Calculated properties

formula  space group  method  V/N [Å³ per atom]
CuIn4AlSe8  P-42m  r2SCAN+rVV10  26.8
Sr2GaSbO6  R-3  r2SCAN  12.2